Computed values

Compound	Symmetry	Theory	Result
SrPuO5	C2/c	r2SCAN shifted to the HSE06 gap	computed absorption onset energy minus bandgap 0.15 eV; photon energy at which the direct absorption coefficient reaches 10 μm⁻¹ 2.52 eV; α at 589 nm (direct transitions only) 0.00 per μm; ideal PCE at 0.5 μm absorber thickness (direct transitions only) 12.2 %
Mg2Ag6In	P4_2/mnm	r2SCAN	optical reflectivity R at 450 nm 70 %; optical reflectivity R at 550 nm 71 %; optical reflectivity R at 633 nm 74 %; optical reflectivity R at 650 nm 75 %
C38H30S2	P-1	r2SCAN	E_g (r2SCAN, no SOC) 1.11 eV
AcPdRuO6	P-31c	r2SCAN shifted to the HSE06 gap	n_∞ 2.48; ε_inf 6.13; refractive index at 589 nm 2.71; birefringence Δn at long wavelengths 0.164; Δn(589 nm) 0.169; photon energy at which the direct absorption coefficient reaches 1 μm⁻¹ 2.52 eV
Y2Ru3Pd	R-3m	r2SCAN	optical absorption per unit volume of a small spherical particle in water between 400 and 700 nm 12 μm²/μm³; optical absorption per unit volume of a small spherical particle in water between 700 and 1350 nm 2.6 μm²/μm³
Na3NbF7	Cm	HSE06	computed minimum direct band gap 2.28 eV
Ca4PBr5	C2/m	r2SCAN+rVV10	V_zz(P) 0.41 ×10²¹ V/m²; EFG asymmetry parameter η at the P site 0.17
cubic perovskite RbZnF3	Pm-3m	r2SCAN shifted to the HSE06 gap	photon energy at which the direct absorption coefficient reaches 10 μm⁻¹ 8.07 eV; α at 589 nm (direct transitions only) 0.00 per μm; ideal PCE at 0.5 μm absorber thickness (direct transitions only) 0.0 %
V8Cr2Co	C2/m	r2SCAN	interband imaginary permittivity ε″ at 3 eV 25; interband imaginary permittivity ε″ at 5 eV 9.6
Cs3Rb2NpF9	P-3m1	r2SCAN+U	E above hull 56 meV per atom; ρ 4.26 g cm⁻³
BaIrCuGa	R3m	r2SCAN	ρλ product along the least favorable axis 45.0 ×10⁻¹⁶ Ω m²
C18H34N4NiO14	P-1	r2SCAN+rVV10	cell volume per atom 8.6 A^3/atom
AgIrF5	C2/c	r2SCAN shifted to the HSE06 gap	n_∞ 1.88; ε_inf 3.55; refractive index at 589 nm 2.36; birefringence Δn at long wavelengths 0.223; Δn(589 nm) 0.865; photon energy at which the direct absorption coefficient reaches 1 μm⁻¹ 2.01 eV
Ca2Ir2Si2B	C2/m	r2SCAN	ħω_p 3.21 eV; rms electron group velocity at E_F 5.75 ×10⁵ m/s; bulk resistivity × electron mean free path 29.3 ×10⁻¹⁶ Ω m²; smallest principal plasma frequency 1.98 eV; Drude plasma energy (maximum over directions) 3.83 eV; resistivity–mean free path product along the best axis 22.5 ×10⁻¹⁶ Ω m²
C8H9NO4S	P-1	r2SCAN+rVV10	bulk modulus divided by modulus of rigidity 2.37; P-wave velocity V_P 3.44 km s⁻¹; transverse acoustic velocity 1.79 km s⁻¹; mean sound speed 2.00 km s⁻¹; Debye temperature 279 K; minimal lattice thermal conductivity (k_min) 0.86 W/mK
CdSnSbAs	R3m	r2SCAN+rVV10	DOS(E_F) 0.018 per eV per atom
Cr2NiPt5	Pbam	r2SCAN	magnetization 0.48 T; spin polarization P at the Fermi energy 69 %
Sc4ZrNi	P4/mmm	r2SCAN	interband imaginary permittivity ε″ at 0.5 eV 67; interband imaginary permittivity ε″ at 0.75 eV 51; interband imaginary permittivity ε″ at 1 eV 37; interband imaginary permittivity ε″ at 1.25 eV 23; interband imaginary permittivity ε″ at 1.5 eV 17; interband imaginary permittivity ε″ at 2 eV 11
HfNi2Pt	P4/mmm	r2SCAN	cell volume per atom 13.8 A^3/atom
Hf3Ni4As4	Pm	r2SCAN	elastic constant C44 79.0 GPa; elastic constant C55 61.2 GPa; elastic constant C66 78.2 GPa; elastic constant C15 4.4 GPa; elastic constant C25 5.4 GPa; elastic constant C35 10.6 GPa
BaSnPoO6	P312	r2SCAN shifted to the HSE06 gap	n(E ⊥ c) at 589 nm 1.98; index of refraction along c at a wavelength of 589 nm 1.92
Na2ZrI6	R-3	r2SCAN+rVV10	E above hull 0.0 meV per atom; cohesive energy of the solid 3.13 eV/atom; ρ 4.41 g cm⁻³; spin-orbit-corrected formation energy per atom -1.231 eV/atom
LaCu3Mn4O12	Im-3	r2SCAN+U	EFG asymmetry parameter η at the Mn site 0.00; Mn quadrupolar coupling magnitude 6.33 MHz; highest ν_NQR(Mn) 1.90 MHz; V_zz(O) -8.61 ×10²¹ V/m²; EFG asymmetry parameter η at the O site 0.87; O quadrupolar coupling magnitude 5.33 MHz
SrGdCuSe3	Pnma	r2SCAN+rVV10	average Sr Bader charge 1.53 e; average Gd Bader charge 1.83 e; average Cu Bader charge 0.28 e; average Se Bader charge -1.21 e